Task: estimate the r2SCAN+rVV10 result for BiEu2K2Sb (space group #99).
Answer: in-plane electron effective mass m*ab 0.82 m0 and electron m* (∥ c) 0.97 m0

Task: estimate the r2SCAN+rVV10 result for AlCl3·6H2O (space group #167).
Answer: in-plane electron effective mass m*ab 0.44 m0 and electron m* (∥ c) 0.48 m0

Task: estimate the r²SCAN result for RuAl3 (space group P42/mnm).
Answer: in-plane electron effective mass m*ab 1.1 m0 and electron m* (∥ c) 0.50 m0

Task: estimate the r2SCAN+rVV10 result for BaAg2SiTe3Se (space group P1).
Answer: me* (12° from [110]) 0.31 m0, me* (19° from [101]) 0.43 m0 and me* (10° from [1−1−1]) 0.52 m0

Task: estimate the r2SCAN+rVV10 result for Na3HoCl6 (space group P21/c).
Answer: me* (17° from [10−1]) 4.2 m0, me* (19° from [101]) 8.4 m0 and electron effective mass along b 11 m0

Q: What does r2SCAN+rVV10 give for Pd2RbSe3 (space group #164)?
A: The in-plane electron effective mass m*ab is 0.37 m0 and the electron m* (∥ c) is 16 m0.

Q: What does r2SCAN+rVV10 give for NbTl2RbBr8 (space group #10)?
A: The electron mass 10° off the c-axis is 1.2 m0, the effective mass of conduction electrons along a direction inclined 10° to the reciprocal lattice vector a* is 2.3 m0 and the electron effective mass along b is 7.8 m0.

Q: What does r²SCAN give for NiRb2IO6 (space group #12)?
A: The electron effective mass along b is 4.0 m0 and the electron m* (∥ c) is 9.4 m0.

Q: What does r2SCAN+rVV10 give for Rb2Mg3SiAs4 (space group C222)?
A: The electron effective mass along a is 0.34 m0, the electron m* (∥ c) is 0.36 m0 and the electron effective mass along b is 3.8 m0.

Task: estimate the r2SCAN+rVV10 result for UBa2Tl3Se6 (space group #12).
Answer: electron effective mass along a 1.7 m0 and electron effective mass along b 40 m0

Task: estimate the r2SCAN+U result for VCrNaCl6 (space group #163).
Answer: in-plane electron effective mass m*ab 18 m0 and electron m* (∥ c) 16 m0

Q: What does r2SCAN+rVV10 give for CuSbS2 (space group #2)?
A: The effective mass of electrons at an angle of 5° to the crystallographic b axis is 0.16 m0, the electron effective mass me* at 5° from a is 0.62 m0 and the electron effective mass me* at 4° from the (001) normal is 2.1 m0.

Q: What does r2SCAN+rVV10 give for CuBi2F12 (space group #2)?
A: The effective mass of electrons at an angle of 5° to the crystallographic b axis is 1.8 m0, the effective mass of conduction electrons along a direction inclined 10° to the reciprocal lattice vector a* is 3.9 m0 and the electron effective mass me* at 2° from the (001) normal is 32 m0.

Task: estimate the r2SCAN+rVV10 result for CaSiSe3 (space group #14).
Answer: electron effective mass me* at 14° from the (001) normal 0.49 m0, electron effective mass along b 1.8 m0 and electron effective mass me* at 14° from a 3.4 m0

Task: estimate the r²SCAN result for Os2AsP3 (space group #6).
Answer: effective mass of conduction electrons along a direction inclined 18° to the reciprocal lattice vector a* 0.49 m0, electron effective mass along b 0.85 m0 and electron mass 18° off the c-axis 1.5 m0

Q: What does r2SCAN+rVV10 give for Ta6LaCs2O3Br15 (space group #163)?
A: The in-plane electron effective mass m*ab is 14 m0 and the electron m* (∥ c) is 1.4 m0.